## amorphous InGaZnO_x (In/Ga/Zn molar ratio 2/1/1), In atom (bonded to 5 O; 3.45 Å from the defect) at interstitial H (charge -1; as H on metal; nearest metals In at 1.8 Å, Ga at 2.4 Å, In at 2.6 Å, In at 3.2 Å and Zn at 3.4 Å)
r2SCAN meta-GGA results
remark: not checked against measurements; a learned potential made the glass; usually not the lowest form at this charge; includes a lasting rearrangement of the glass; without the cell's charged background, about 0.2 eV higher per unit of positive charge; with the core hole its sign may differ
initial-state In 1s binding-energy shift (relative to its element's mean in the defect-free film): -0.28 eV
initial-state In 1s binding-energy shift (relative to the same atom without the defect): -0.07 eV

## amorphous InGaZnO4, In atom (bonded to 6 O; 2.91 Å from the defect) at interstitial H (charge +1; as a hydroxyl; nearest metals Zn at 2.2 Å, Ga at 2.4 Å, In at 2.7 Å, Ga at 2.8 Å and In at 2.9 Å)
r2SCAN meta-GGA results
remark: not checked against measurements; a learned potential made the glass; without the cell's charged background, about 0.2 eV higher per unit of positive charge; with the core hole its sign may differ
initial-state In 1s binding-energy shift (relative to its element's mean in the defect-free film): -0.47 eV
initial-state In 1s binding-energy shift (relative to the same atom without the defect): 0.00 eV